Calculated properties

- AgScCr2O8 (space group I-4m2): r2SCAN meta-GGA nearest neighbours (Cr–O) 1.65 Å, nearest neighbours (Sc–O) 2.20 Å, nearest neighbours (Ag–O) 2.28 Å
- CrKS$_4$Sn (space group Pm): r2SCAN meta-GGA nearest neighbours (Cr–S) 2.44 Å, nearest neighbours (Sn–S) 2.54 Å, nearest neighbours (K–S) 3.18 Å
- AgGd$_3$Rh$_2$ (space group P4/mmm): r2SCAN meta-GGA nearest neighbours (Gd–Rh) 2.96 Å, nearest neighbours (Gd–Ag) 3.18 Å
- RuSbTcTi (space group F-43m): r2SCAN meta-GGA nearest neighbours (Tc–Sb) 2.71 Å, nearest neighbours (Ti–Ru) 2.71 Å, nearest neighbours (Ti–Tc) 2.71 Å
- C$_{10}$H$_8$Cl$_2$CuN$_2$ (space group C2/c): r²SCAN+rVV10 nearest neighbours (H–C) 1.08 Å, nearest neighbours (N–C) 1.33 Å, nearest neighbours (N–Cu) 2.02 Å, nearest neighbours (Cu–Cl) 2.27 Å
- Ba$_2$Se$_4$Te (space group P2$_1$/m): r²SCAN+rVV10 nearest neighbours (Te–Se) 2.51 Å, nearest neighbours (Ba–Se) 3.24 Å
- La3BiN (space group P-1): r²SCAN+rVV10 nearest neighbours (La–N) 2.50 Å, nearest neighbours (La–Bi) 3.26 Å
- O$_6$Ra$_2$ReSc (space group Fm-3m): r2SCAN meta-GGA nearest neighbours (Re–O) 1.99 Å, nearest neighbours (Sc–O) 2.15 Å, nearest neighbours (Ra–O) 2.92 Å
- CsCu$_2$Se$_4$Ta (space group Ama2): r²SCAN+rVV10 nearest neighbours (Ta–Se) 2.40 Å, nearest neighbours (Cu–Se) 2.43 Å, nearest neighbours (Cs–Se) 3.61 Å
- FeNbSi$_2$ (space group Pbam): r2SCAN meta-GGA nearest neighbours (Fe–Si) 2.28 Å, nearest neighbours (Si–Si) 2.33 Å, nearest neighbours (Nb–Si) 2.60 Å
- Ba$_2$Sn$_3$ (space group Cmce): r2SCAN meta-GGA nearest neighbours (Sn–Sn) 3.05 Å, nearest neighbours (Ba–Sn) 3.61 Å
- KLaP$_2$Se$_6$ (space group P2$_1$/c): r²SCAN+rVV10 nearest neighbours (P–Se) 2.16 Å, nearest neighbours (La–Se) 3.10 Å, nearest neighbours (K–Se) 3.29 Å
- Ga$_4$Mg$_4$Sr (space group P4$_2$/nmc): r2SCAN meta-GGA nearest neighbours (Ga–Ga) 2.48 Å, nearest neighbours (Mg–Ga) 2.73 Å, nearest neighbours (Sr–Ga) 3.62 Å
- Gd$_4$O$_7$Se$_3$Si$_2$ (space group I4$_1$/amd): r2SCAN meta-GGA nearest neighbours (Si–O) 1.63 Å, nearest neighbours (Gd–O) 2.32 Å, nearest neighbours (Gd–Se) 2.91 Å
- BaMnGe2Cl8 (space group P-1): r²SCAN+U+rVV10 nearest neighbours (Ge–Cl) 2.31 Å, nearest neighbours (Mn–Cl) 2.46 Å, nearest neighbours (Ba–Cl) 3.09 Å
- EuH$_2$O$_4$Sn$_2$ (space group P2$_1$): r²SCAN+rVV10 nearest neighbours (O–H) 0.97 Å, nearest neighbours (Sn–O) 2.06 Å, nearest neighbours (Eu–O) 2.41 Å